Calculated properties

r2SCAN run on Cu6OF11 in P1, triclinic finished: Cu 3d PDOS per atom integrated over occupied states = 9.1, EF-referenced center of mass of the occupied Cu 3d partial DOS = -2.32 eV, O 2p PDOS per atom integrated over occupied states = 4.9, EF-referenced center of mass of the occupied O 2p partial DOS = -2.59 eV, F 2p PDOS per atom integrated over occupied states = 5.7, EF-referenced center of mass of the occupied F 2p partial DOS = -4.56 eV